Computed values

Calculations on CuHg2BSe3S [P1] with HSE06 (remark: doubtful: it includes the strain energy of another functional's geometry) yield a CuHg2BS4–CuHg2BSe4 mixing energy (I-4 endmembers as reference) of -0.133 meV/atom.